According to PET-MAD-S 1.6 (machine-learned potential), Ta2W2Cu (C2/m) has an arithmetic mean of the Voigt and Reuss shear moduli of 67.58 GPa, an isotropic Young's modulus in the Voigt–Reuss–Hill (VRH) scheme of 181.4 GPa, a ν (Hill average) of 0.342, an aggregate compressional wave velocity VP of 4.152 km s⁻¹, a transverse wave speed cT in a polycrystalline solid of 2.033 km s⁻¹ and a Debye temperature from elastic constants of 269.2 K.
At the PET-MAD-S 1.6 (machine-learned potential) level, MgPd₅ (Cmmm) shows an arithmetic mean of the Voigt and Reuss shear moduli of 45.34 GPa, an isotropic Young's modulus in the Voigt–Reuss–Hill (VRH) scheme of 122.8 GPa, a ν (Hill average) of 0.354, an aggregate compressional wave velocity VP of 4.426 km s⁻¹, a transverse wave speed cT in a polycrystalline solid of 2.103 km s⁻¹ and a Debye temperature from elastic constants of 285.5 K.
At the PET-OMAD-S+D3(BJ) (machine-learned potential) level, Sr₂SI₂ (R3̄m) shows an arithmetic mean of the Voigt and Reuss shear moduli of 13.39 GPa, an isotropic Young's modulus in the Voigt–Reuss–Hill (VRH) scheme of 33.91 GPa, an elastic stiffness coefficient c11 of 48.26 GPa, an elastic stiffness coefficient c12 of 14.13 GPa, an elastic stiffness coefficient c13 of 14.48 GPa and an elastic stiffness coefficient c33 of 36.73 GPa.
At the PET-MAD-S 1.6 (machine-learned potential) level, YHfSb (P4/nmm) shows an arithmetic mean of the Voigt and Reuss shear moduli of 37.00 GPa, an isotropic Young's modulus in the Voigt–Reuss–Hill (VRH) scheme of 95.70 GPa, an elastic stiffness coefficient c11 of 101.8 GPa, an elastic stiffness coefficient c12 of 73.64 GPa, an elastic stiffness coefficient c13 of 46.93 GPa and an elastic stiffness coefficient c33 of 158.5 GPa.
According to MACE-MPA-0 (machine-learned potential), MgTiIrGa (F4̄3m) has an arithmetic mean of the Voigt and Reuss shear moduli of 55.01 GPa, an isotropic Young's modulus in the Voigt–Reuss–Hill (VRH) scheme of 149.2 GPa, an elastic stiffness coefficient c11 of 201.6 GPa, an elastic stiffness coefficient c12 of 159.0 GPa, an elastic stiffness coefficient c44 of 101.6 GPa and a ν (Hill average) of 0.356.
According to PET-OMat-S+D3(BJ) (machine-learned potential), K2TiH6 (P-62m) has an arithmetic mean of the Voigt and Reuss shear moduli of 37.03 GPa, an isotropic Young's modulus in the Voigt–Reuss–Hill (VRH) scheme of 85.82 GPa, an elastic stiffness coefficient c11 of 89.90 GPa, an elastic stiffness coefficient c12 of 17.25 GPa, an elastic stiffness coefficient c13 of 10.89 GPa and an elastic stiffness coefficient c33 of 121.6 GPa.
At the PET-OMAD-S (machine-learned potential) level, VW₂C₂N (Amm2) shows an arithmetic mean of the Voigt and Reuss shear moduli of 237.8 GPa, an isotropic Young's modulus in the Voigt–Reuss–Hill (VRH) scheme of 579.6 GPa, a ν (Hill average) of 0.218, an aggregate compressional wave velocity VP of 7.124 km s⁻¹, a transverse wave speed cT in a polycrystalline solid of 4.276 km s⁻¹ and a Debye temperature from elastic constants of 660.0 K.
At the PET-OMAD-S (machine-learned potential) level, AuAgIn4 (P4/mmm) shows an arithmetic mean of the Voigt and Reuss shear moduli of 12.36 GPa, an isotropic Young's modulus in the Voigt–Reuss–Hill (VRH) scheme of 34.73 GPa, a ν (Hill average) of 0.405, an aggregate compressional wave velocity VP of 2.926 km s⁻¹, a transverse wave speed cT in a polycrystalline solid of 1.169 km s⁻¹ and a Debye temperature from elastic constants of 137.9 K.
At the MACE-MPA-0+D3(BJ) (machine-learned potential) level, Cu₂InAlOSe₃ (P1) shows an arithmetic mean of the Voigt and Reuss shear moduli of 20.05 GPa, an isotropic Young's modulus in the Voigt–Reuss–Hill (VRH) scheme of 54.34 GPa, a ν (Hill average) of 0.355, an aggregate compressional wave velocity VP of 4.016 km s⁻¹, a transverse wave speed cT in a polycrystalline solid of 1.905 km s⁻¹ and a Debye temperature from elastic constants of 236.7 K.
At the rev-vdW-DF2 level, Cd₃HgSe₂Te₂ (P3m1) shows an arithmetic mean of the Voigt and Reuss shear moduli of 11.34 GPa, an isotropic Young's modulus in the Voigt–Reuss–Hill (VRH) scheme of 31.06 GPa, an elastic stiffness coefficient c11 of 55.82 GPa, an elastic stiffness coefficient c12 of 34.44 GPa, an elastic stiffness coefficient c13 of 27.89 GPa and an elastic stiffness coefficient c33 of 66.36 GPa.
At the DFT (PBEsol) level, InAl₃B₂As₆ (P3m1) shows an arithmetic mean of the Voigt and Reuss shear moduli of 38.83 GPa, an isotropic Young's modulus in the Voigt–Reuss–Hill (VRH) scheme of 99.75 GPa, an elastic stiffness coefficient c11 of 120.7 GPa, an elastic stiffness coefficient c12 of 50.91 GPa, an elastic stiffness coefficient c13 of 40.86 GPa and an elastic stiffness coefficient c33 of 198.2 GPa.
According to MACE-MPA-0 (machine-learned potential), ZnCdGa₄O₈ (C2/m) has an arithmetic mean of the Voigt and Reuss shear moduli of 66.80 GPa, an isotropic Young's modulus in the Voigt–Reuss–Hill (VRH) scheme of 177.1 GPa, a highest zone-center phonon frequency of the computed cell of 646.0 1/cm, a ZnGa₂O₄–CdGa₂O₄ mixing energy (Imma endmembers as reference) of 9.774 meV atom⁻¹, a ν (Hill average) of 0.325 and an aggregate compressional wave velocity VP of 6.483 km s⁻¹.
According to MACE-MPA-0 (machine-learned potential), Cd₃ZnSeTe₃ (Cm) has an arithmetic mean of the Voigt and Reuss shear moduli of 14.13 GPa, an isotropic Young's modulus in the Voigt–Reuss–Hill (VRH) scheme of 37.67 GPa, a ν (Hill average) of 0.333, an aggregate compressional wave velocity VP of 3.233 km s⁻¹, a transverse wave speed cT in a polycrystalline solid of 1.617 km s⁻¹ and a Debye temperature from elastic constants of 168.0 K.
According to DFT (LDA), CsCu2BiCl6 (R-3) has an arithmetic mean of the Voigt and Reuss shear moduli of 3.27 GPa, an isotropic Young's modulus in the Voigt–Reuss–Hill (VRH) scheme of 9.34 GPa, an elastic stiffness coefficient c11 of 27.89 GPa, an elastic stiffness coefficient c12 of 17.16 GPa and an elastic stiffness coefficient c13 of 19.19 GPa.
At the PET-OMAD-S (machine-learned potential) level, BeMgSe₂ (I4̄2d) shows an arithmetic mean of the Voigt and Reuss shear moduli of 26.31 GPa, an isotropic Young's modulus in the Voigt–Reuss–Hill (VRH) scheme of 68.68 GPa, an elastic stiffness coefficient c11 of 89.24 GPa, an elastic stiffness coefficient c12 of 46.95 GPa, an elastic stiffness coefficient c13 of 47.40 GPa and an elastic stiffness coefficient c33 of 70.70 GPa.
At the EAM (force field) level, CuAg₈ (I4/mmm) shows an arithmetic mean of the Voigt and Reuss shear moduli of 34.11 GPa, an isotropic Young's modulus in the Voigt–Reuss–Hill (VRH) scheme of 92.87 GPa, an elastic stiffness coefficient c11 of 168.5 GPa, an elastic stiffness coefficient c12 of 66.59 GPa, an elastic stiffness coefficient c13 of 99.50 GPa and an elastic stiffness coefficient c33 of 136.0 GPa.
According to MACE-MPA-0 (machine-learned potential), Sr₂Au₂AsPO₈ (Amm2) has an arithmetic mean of the Voigt and Reuss shear moduli of 30.43 GPa, an isotropic Young's modulus in the Voigt–Reuss–Hill (VRH) scheme of 81.78 GPa, a ν (Hill average) of 0.344, an aggregate compressional wave velocity VP of 4.527 km s⁻¹, a transverse wave speed cT in a polycrystalline solid of 2.210 km s⁻¹ and a Debye temperature from elastic constants of 297.8 K.
According to DFT (PBEsol), AlGa₃GeSb₂Te (Cm) has an arithmetic mean of the Voigt and Reuss shear moduli of 29.97 GPa, an isotropic Young's modulus in the Voigt–Reuss–Hill (VRH) scheme of 75.36 GPa, a highest zone-center phonon frequency of the computed cell of 343.9 1/cm, a Ga₄GeSb₂Te–Al₄GeSb₂Te mixing energy (I4̄2m endmembers as reference) of 1.732 meV atom⁻¹, a ν (Hill average) of 0.257 and an aggregate compressional wave velocity VP of 4.231 km s⁻¹.
According to SevenNet-l3i5 (machine-learned potential), Sr₂SnO₂Se₂ (C2/m) has an arithmetic mean of the Voigt and Reuss shear moduli of 18.63 GPa, an isotropic Young's modulus in the Voigt–Reuss–Hill (VRH) scheme of 48.82 GPa, a highest zone-center phonon frequency of the computed cell of 528.0 1/cm, a ν (Hill average) of 0.310, an aggregate compressional wave velocity VP of 3.625 km s⁻¹ and a transverse wave speed cT in a polycrystalline solid of 1.901 km s⁻¹.
At the SevenNet-0 (machine-learned potential) level, NaPbCl₃ (Pm) shows an arithmetic mean of the Voigt and Reuss shear moduli of 3.33 GPa, an isotropic Young's modulus in the Voigt–Reuss–Hill (VRH) scheme of 9.34 GPa, a ν (Hill average) of 0.403, an aggregate compressional wave velocity VP of 2.531 km s⁻¹, a transverse wave speed cT in a polycrystalline solid of 1.021 km s⁻¹ and a Debye temperature from elastic constants of 105.2 K.
At the DFT (PBEsol) level, Ba3P2O2Se6 (P-3m1) shows an arithmetic mean of the Voigt and Reuss shear moduli of 11.86 GPa, an isotropic Young's modulus in the Voigt–Reuss–Hill (VRH) scheme of 31.62 GPa, an elastic stiffness coefficient c11 of 37.15 GPa, an elastic stiffness coefficient c12 of 25.38 GPa and an elastic stiffness coefficient c13 of 20.91 GPa.
At the PET-OMat-S (machine-learned potential) level, MnPtBr₆ (R3̄) (remark: not the ground state) shows an arithmetic mean of the Voigt and Reuss shear moduli of 15.05 GPa, an isotropic Young's modulus in the Voigt–Reuss–Hill (VRH) scheme of 38.29 GPa, an elastic stiffness coefficient c11 of 41.40 GPa, an elastic stiffness coefficient c12 of 13.05 GPa, an elastic stiffness coefficient c13 of 23.60 GPa and an elastic stiffness coefficient c33 of 59.43 GPa.
According to MACE-MPA-0 (machine-learned potential), VMo₅Ge₂ (P4̄m2) has an arithmetic mean of the Voigt and Reuss shear moduli of 102.0 GPa, an isotropic Young's modulus in the Voigt–Reuss–Hill (VRH) scheme of 268.6 GPa, an elastic stiffness coefficient c11 of 421.1 GPa, an elastic stiffness coefficient c12 of 169.1 GPa, an elastic stiffness coefficient c13 of 156.2 GPa and an elastic stiffness coefficient c33 of 396.6 GPa.
At the PET-OMAD-S (machine-learned potential) level, ordered V₃Mo₀.₅W₁.₅ (Amm2) shows an arithmetic mean of the Voigt and Reuss shear moduli of 44.05 GPa, an isotropic Young's modulus in the Voigt–Reuss–Hill (VRH) scheme of 123.6 GPa, a highest zone-center phonon frequency of the computed cell of 282.8 1/cm, a V₃W₂–V₃Mo₂ mixing energy (I4/mmm endmembers as reference) of 0.935 meV atom⁻¹, a ν (Hill average) of 0.403 and an aggregate compressional wave velocity VP of 4.896 km s⁻¹.
According to MACE-MPA-0+D3(BJ) (machine-learned potential), K2ScInO4 (P2/m) has an arithmetic mean of the Voigt and Reuss shear moduli of 55.60 GPa, an isotropic Young's modulus in the Voigt–Reuss–Hill (VRH) scheme of 140.2 GPa, a ν (Hill average) of 0.261, an aggregate compressional wave velocity VP of 6.248 km s⁻¹, a transverse wave speed cT in a polycrystalline solid of 3.553 km s⁻¹ and a Debye temperature from elastic constants of 485.2 K.
At the PET-OMAD-S (machine-learned potential) level, ScHf₃Zr (Cm) shows an arithmetic mean of the Voigt and Reuss shear moduli of 32.08 GPa, an isotropic Young's modulus in the Voigt–Reuss–Hill (VRH) scheme of 86.49 GPa, a highest zone-center phonon frequency of the computed cell of 197.1 1/cm, a ScZr₄–ScHf₄ mixing energy (I4/m endmembers as reference) of -1.643 meV atom⁻¹, a ν (Hill average) of 0.348 and an aggregate compressional wave velocity VP of 3.670 km s⁻¹.
According to DFT (PBEsol), BaLaSn₂O₆ (Fm3̄m) has an arithmetic mean of the Voigt and Reuss shear moduli of 71.94 GPa, an isotropic Young's modulus in the Voigt–Reuss–Hill (VRH) scheme of 182.8 GPa, an elastic stiffness coefficient c11 of 254.4 GPa, an elastic stiffness coefficient c12 of 71.78 GPa, an elastic stiffness coefficient c44 of 61.29 GPa and a ν (Hill average) of 0.270.
According to PET-OMat-S (machine-learned potential), Rh6SnSb (Fm-3m) has an arithmetic mean of the Voigt and Reuss shear moduli of 87.96 GPa, an isotropic Young's modulus in the Voigt–Reuss–Hill (VRH) scheme of 228.9 GPa, an elastic stiffness coefficient c11 of 275.1 GPa, an elastic stiffness coefficient c12 of 150.0 GPa, an elastic stiffness coefficient c44 of 110.5 GPa and a ν (Hill average) of 0.301.
At the PET-MAD-S 1.6 (machine-learned potential) level, RaMgBiH (P3m1) shows an arithmetic mean of the Voigt and Reuss shear moduli of 14.83 GPa, an isotropic Young's modulus in the Voigt–Reuss–Hill (VRH) scheme of 38.95 GPa, an elastic stiffness coefficient c11 of 61.43 GPa, an elastic stiffness coefficient c12 of 24.86 GPa, an elastic stiffness coefficient c13 of 25.05 GPa and an elastic stiffness coefficient c33 of 43.58 GPa.
According to PET-OMAD-S (machine-learned potential), scheelite-type CaMoO4 (I41/a) has an arithmetic mean of the Voigt and Reuss shear moduli of 35.17 GPa, an isotropic Young's modulus in the Voigt–Reuss–Hill (VRH) scheme of 92.19 GPa, an elastic stiffness coefficient c11 of 140.9 GPa, an elastic stiffness coefficient c12 of 66.17 GPa, an elastic stiffness coefficient c13 of 49.28 GPa and an elastic stiffness coefficient c33 of 124.1 GPa. Experimentally, it has a shear modulus of 40 GPa (tetragonal, single crystal, 298 K, Hill average of single-crystal constants, adiabatic, ultrasonic pulse), a Young's modulus of 103 GPa, a C11 of 144 GPa (powellite, single crystal, 298 K), a C12 of 66.4 GPa (single crystal), a C13 of 48.43 GPa (single crystal) and a C33 of 127 GPa (powellite, single crystal, 298 K).
At the DFT (r2SCAN) level, ordered Ge₀.₅Si₀.₅O₂ (Cmmm) shows an arithmetic mean of the Voigt and Reuss shear moduli of 182.3 GPa, an isotropic Young's modulus in the Voigt–Reuss–Hill (VRH) scheme of 450.1 GPa, a ν (Hill average) of 0.235, an aggregate compressional wave velocity VP of 9.931 km s⁻¹ and a transverse wave speed cT in a polycrystalline solid of 5.847 km s⁻¹.
According to DFT (PBEsol), Na₂GaAlO₄ (I4̄) has an arithmetic mean of the Voigt and Reuss shear moduli of 34.77 GPa, an isotropic Young's modulus in the Voigt–Reuss–Hill (VRH) scheme of 90.49 GPa, an elastic stiffness coefficient c11 of 155.3 GPa, an elastic stiffness coefficient c12 of 46.31 GPa and an elastic stiffness coefficient c13 of 67.03 GPa.